{"formula": "ScInGaN3", "sg": "P3m1", "xc": "PET-OMat-S+D3(BJ) (machine-learned potential)", "ΔEf [eV/atom]": -0.69}
{"formula": "MgTiSe3", "sg": "R-3", "xc": "DFT (PBEsol)", "ΔEf [eV/atom]": -1.09}
{"formula": "D022 NbAl3", "xc": "WC", "ΔEf [eV/atom]": -0.43}
{"formula": "TaMoCN", "sg": "P3m1", "xc": "SevenNet-l3i5 (machine-learned potential)", "ΔEf [eV/atom]": -0.27}